KBiGeS4 (P21/c) by HSE06 hybrid DFT => calculated Eg (direct) 2.70 eV, calculated Eg (with SOC) 2.16 eV, calculated lowest direct bandgap including spin-orbit interaction 2.30 eV